revPBE run on tetragonal PtCoCu₆ in P4/mmm, #123 finished: net magnetic moment μ = 0.2 μB per atom